Calculated properties

| compound | symmetry | system | theory | remark | result |
|---|---|---|---|---|---|
| amorphous Al2O3 with 7.2 OH per nm² | - | bis(tert-butylimido)bis(dimethylamido)molybdenum adsorbed on a full inhibitor layer of aniline (bound by aniline + OH* → C6H6N* + H2O; 4.5 per nm²), 1.11 nm² cell, gas at 10 Pa | transition-state theory on ωB97M-V//r2SCAN+rVV10 | not checked against measurements; crowded by its periodic images; one patch of a glass that a learned potential made; the slab has a lower form; with estimated vibrations | log10 of the equilibrium fractional coverage by the intact molecule at 250 °C, ignoring reactions -7.6 |
| V2Al5Ge5 | Cmcm | r2SCAN structure, axes a < c < b | r2SCAN with spin–orbit coupling | - | G/A (ballistic) across (111) 0.229 ×10¹⁵ S/m² |